{"formula": "hexagonal Ti-Ta compound Ti2Ta", "sg": "P6/mmm", "xc": "r2SCAN", "enthalpy of formation [eV/atom]": 0.05}
{"formula": "orthorhombic Y-Fe-Ni compound Y2FeNi", "sg": "Amm2", "xc": "r2SCAN", "enthalpy of formation [eV/atom]": -0.11}
{"formula": "Fr2ThSe3", "sg": "C2/m", "xc": "r2SCAN+rVV10", "enthalpy of formation [eV/atom]": -1.76}
{"formula": "monoclinic potassium bismuth chromium selenide K2BiCrSe4", "sg": "P2/m", "xc": "r2SCAN+rVV10", "enthalpy of formation [eV/atom]": -0.97}